With DD-RSH-CAM, we obtain for the Ta_i defect in cubic aluminium antimonide (remark: a lower state may be missing; this method missed its lab check on levels) a zero phonon line (hole capture at charge 0) of 1.05 eV, a relaxation energy (hole capture at charge 0) of 0.13 eV, a mean phonon energy (hole capture at charge 0) of 32 meV, a lower bound on the Huang Rhys factor (hole capture at charge 0) of 4.2, a classical barrier to nonradiative capture (hole capture at charge 0) of 1.58 eV and an emission peak if radiative (hole capture at charge 0) of 0.92 eV. With DFT-HSE06, we obtain for interstitial Fe in cubic BAs (F-43m) (remark: a lower state may be missing; this method missed its lab check on levels) a zero phonon line (electron capture at charge +1) of 1.16 eV, a relaxation energy (electron capture at charge +1) of 0.10 eV, a mean phonon energy (electron capture at charge +1) of 50 meV, a lower bound on the Huang Rhys factor (electron capture at charge +1) of 2.0, a classical barrier to nonradiative capture (electron capture at charge +1) of 2.86 eV and an emission peak if radiative (electron capture at charge +1) of 1.06 eV. Calculations on the Fe_i defect in B-tantalum(V) oxide with DD-RSH-CAM (remark: a lower state may be missing; this method missed its lab check on levels) yield a zero phonon line (hole capture at charge +2) of 3.67 eV, a relaxation energy (hole capture at charge +2) of 1.23 eV, a mean phonon energy (hole capture at charge +2) of 69 meV, a lower bound on the Huang Rhys factor (hole capture at charge +2) of 17.8, a classical barrier to nonradiative capture (hole capture at charge +2) of 1.22 eV and an emission peak if radiative (hole capture at charge +2) of 2.44 eV. Calculations on the Al_i defect in monoclinic hafnium dioxide (P21/c, No. 14) with r2SCAN with HSE06 band edges (remark: a lower state may be missing) yield a zero phonon line (hole capture at charge +1) of 4.21 eV, a relaxation energy (hole capture at charge +1) of 1.54 eV, a mean phonon energy (hole capture at charge +1) of 56 meV, a classical barrier to nonradiative capture (hole capture at charge +1) of 1.16 eV and an emission width at 300 K (hole capture at charge +1) of 0.78 eV. With DFT-HSE06, we obtain for the As_O defect in rhombohedral barium titanium oxide (R3m, No. 160) (remark: a charge may not be stable; not checked against measurements) a zero phonon line (hole capture at charge -1) of 2.91 eV, a relaxation energy (hole capture at charge -1) of 0.72 eV, a mean phonon energy (hole capture at charge -1) of 66 meV, a lower bound on the Huang Rhys factor (hole capture at charge -1) of 10.9, a classical barrier to nonradiative capture (hole capture at charge -1) of 1.68 eV and an emission peak if radiative (hole capture at charge -1) of 2.19 eV. With r2SCAN with HSE06 band edges, we obtain for the Al_i defect in alpha-quartz silicon dioxide (P3221, No. 154) (remark: a lower state may be missing; an unsure finite-size correction) a zero phonon line (electron capture at charge +3) of 4.05 eV, a relaxation energy (electron capture at charge +3) of 1.63 eV, a mean phonon energy (electron capture at charge +3) of 41 meV, a classical barrier to nonradiative capture (electron capture at charge +3) of 0.89 eV and an emission width at 300 K (electron capture at charge +3) of 0.75 eV. Calculations on the C_Be defect in wurtzite beryllia with DD-RSH-CAM (remark: a charge may not be stable) yield a zero phonon line (hole capture at charge +1) of 6.51 eV, a relaxation energy (hole capture at charge +1) of 3.03 eV, a mean phonon energy (hole capture at charge +1) of 80 meV, a lower bound on the Huang Rhys factor (hole capture at charge +1) of 37.8, a classical barrier to nonradiative capture (hole capture at charge +1) of 1.00 eV and an emission peak if radiative (hole capture at charge +1) of 3.48 eV. Calculations on the Sn_Mo defect in 2H-molybdenum(IV) sulfide with DFT-HSE06 yield a zero phonon line (hole capture at charge -2) of 0.95 eV, a relaxation energy (hole capture at charge -2) of 0.05 eV, an emission peak if radiative (hole capture at charge -2) of 0.90 eV and an emission width at 300 K (hole capture at charge -2) of 0.12 eV. Calculations on the Pd_i defect in cubic yttrium(III) oxide with r2SCAN with HSE06 band edges (remark: a lower state may be missing) yield a zero phonon line (hole capture at charge 0) of 2.87 eV, a relaxation energy (hole capture at charge 0) of 1.74 eV and an emission width at 300 K (hole capture at charge 0) of 0.75 eV. Calculations on the Ga_Sn defect in rutile stannic oxide (P42/mnm, No. 136) with DD-RSH-CAM (remark: this method missed its lab check on levels) yield a zero phonon line (electron capture at charge 0) of 2.17 eV, a relaxation energy (electron capture at charge 0) of 1.43 eV, a mean phonon energy (electron capture at charge 0) of 52 meV, a lower bound on the Huang Rhys factor (electron capture at charge 0) of 27.3, a classical barrier to nonradiative capture (electron capture at charge 0) of 0.10 eV and an emission peak if radiative (electron capture at charge 0) of 0.74 eV. Calculations on interstitial Cr in wurtzite CdS (P63mc) with r2SCAN+rVV10 with HSE06 band edges (remark: a lower state may be missing) yield a zero phonon line (hole capture at charge +1) of 1.18 eV, a relaxation energy (hole capture at charge +1) of 0.78 eV, a mean phonon energy (hole capture at charge +1) of 17 meV, a lower bound on the Huang Rhys factor (hole capture at charge +1) of 44.8 and a classical barrier to nonradiative capture (hole capture at charge +1) of 0.05 eV. With DFT-HSE06, we obtain for the Ti_i defect in ZB indium(III) phosphide (remark: a lower state may be missing; this method missed its lab check on levels) a zero phonon line (electron capture at charge +3) of 1.01 eV, a relaxation energy (electron capture at charge +3) of 0.21 eV, a mean phonon energy (electron capture at charge +3) of 34 meV, a lower bound on the Huang Rhys factor (electron capture at charge +3) of 6.3, a classical barrier to nonradiative capture (electron capture at charge +3) of 0.75 eV and an emission peak if radiative (electron capture at charge +3) of 0.80 eV.